DFT results

1T-HfS$_{2}$ [P-3m1] | r²SCAN+rVV10 | formation energy per atom -1.88 eV per atom
triclinic Hf$_{3}$WO$_{8}$ [P1] | DFT (PBEsol) | formation energy per atom -3.17 eV per atom
trigonal Zn$_{3}$SiSe [P3m1] | r²SCAN+D3(BJ) | formation energy per atom 0.02 eV per atom
NaBiF6 [Fm-3m] | DFT (PBEsol) | formation energy per atom -2.16 eV per atom
hexagonal Ru$_{2}$B$_{3}$ [P6$_{3}$/mmc] | DFT (PBEsol) | formation energy per atom -0.37 eV per atom
CeZr3O8 [Pm-3m] | SevenNet-l3i5 (machine-learned potential) | formation energy per atom -3.30 eV per atom
monoclinic MgSiO$_{3}$ [C2/m] | DFT-LDA (remark: doubtful: it includes the strain energy of another functional's geometry) | formation energy per atom -2.86 eV per atom [observed: MgSiO3 (enstatite (α1), Pbca): formation enthalpy = -1550 kJ/mol, or -3.213 eV/atom (298 K)]
hexagonal AuAg$_{3}$ [P6$_{3}$/mmc] | DFT (PBE) | formation energy per atom -0.04 eV per atom
orthorhombic Ni$_{2}$Ge | DFT-LDA (remark: doubtful: it includes the strain energy of another functional's geometry) | formation energy per atom -0.32 eV per atom [observed: formation enthalpy = -110.1 kJ/mol]
trigonal Sn$_{2}$GeSeTe$_{2}$ [P3m1] | AM05 (remark: doubtful: it includes the strain energy of another functional's geometry) | formation energy per atom -0.24 eV per atom
tetragonal ordered Sn$_{0.5}$Ge$_{0.5}$O$_{2}$ [I4$_{1}$md] | DFT-LDA (remark: doubtful: it includes the strain energy of another functional's geometry) | formation energy per atom -1.99 eV per atom
YScN2 [P3m1] | DFT (PBE) (remark: doubtful: it includes the strain energy of another functional's geometry) | formation energy per atom -1.75 eV per atom
tetragonal HfSnO$_{4}$ [I4$_{1}$/amd] | MACE-MPA-0+D3(BJ) (machine-learned potential) | formation energy per atom -2.57 eV per atom
monoclinic MoP$_{2}$ [C2/m] | optB88-vdW (remark: doubtful: it includes the strain energy of another functional's geometry) | formation energy per atom -0.46 eV per atom
hexagonal Mn$_{3}$Co$_{3}$AsP$_{2}$ [P-62m] | DFT (PBE) | formation energy per atom -0.49 eV per atom
monoclinic ordered TiS$_{1.5}$Se$_{0.5}$ [Cm], two-dimensional (2D) nanosheet, 1 layer | PET-OMAD-S (machine-learned potential) (remark: doubtful: it includes the strain energy of another functional's geometry) | formation energy per atom -1.15 eV per atom